Computed values

At the r2SCAN on HSE06 geometries level, F on C's site next to P on C's site in 4H-SiC (P63mc) (4H polytype, charge +1, spin 1/2, on the quasi-cubic site of C and the quasi-cubic site of C, about C1 symmetry, nucleus: C with 4 Si at 1.86 to 1.90 Å, 1.86 Å from the atom with the most spin) (remark: in a test radical the isotropic part was over 25% off the all-electron value) shows a carbon-13 contact hyperfine coupling of 44.5 MHz and an anisotropic ¹³C HFC A_aniso (A∥ = A_iso + 2A_aniso) of 4.77 MHz.